DFT results

| Crystal | System | Theory | Remark | Minimum P-Ti distance from the solute [Å] | Minimum P-Al distance from the solute [Å] | Atomic volume of the P solute (Voronoi) [Å^3] |
|---|---|---|---|---|---|---|
| P substituting for Sc at the coincidence interface of Al3Sc(111) with Ti(0001) | most stable site, one solute atom per 0.87 nm², matched at 1:4 surface cells, rotated by 0°, Ti strained by -1.6% and -1.6% | r²SCAN | an idealized interface, with no sites tried inside the Ti | 2.52 | 2.85 | 16.1 |